Compound, Symmetry, Theory, D_calc [g/cm3], Formation energy with respect to competing phases [meV per atom], Cohesive energy [eV atom⁻¹]
MgSnP2, #122, r²SCAN+rVV10, 3.43, -4, 3.50